Be4Zn4S7Se in P3m1 / r2SCAN meta-GGA (remark: without LO-TO splitting) / highest optical phonon frequency at Γ: 621 cm-1
V3Zn in Pm-3n, #223 / MACE-MPA-0 (machine-learned potential) / V/N: 13.5 Å³/atom
CuZnBi in F-43m, #216, on the lattice of CuSnBi / DFT-LDA / lowest zone-center optical phonon frequency (negative if imaginary): 21.36 cm-1
BaSrSn in F-43m, #216 / PET-MAD-S 1.6+D3(BJ) (machine-learned potential) / V/N: 45.6 Å³/atom